r2SCAN run on CdLi₂SiS₄ (Pmn2₁) finished: minimum Si–S interatomic distance = 2.13 angstrom, minimum Li–S interatomic distance = 2.39 angstrom, minimum Cd–S interatomic distance = 2.53 angstrom
r2SCAN run on caesium metaborate (R-3c) finished: minimum B–O interatomic distance = 1.32 angstrom, minimum Cs–O interatomic distance = 3.03 angstrom
r2SCAN+rVV10 run on Ba5Se4S (Immm) finished: minimum Ba–S interatomic distance = 3.22 angstrom, minimum Ba–Se interatomic distance = 3.28 angstrom
r2SCAN run on TaVC2 (R-3m) finished: minimum V–C interatomic distance = 2.14 angstrom, minimum Ta–C interatomic distance = 2.19 angstrom